First-principles data

BaHgAsF (P4/nmm, no. 129) | DFT (r2SCAN) | volume 23.4 A^3/atom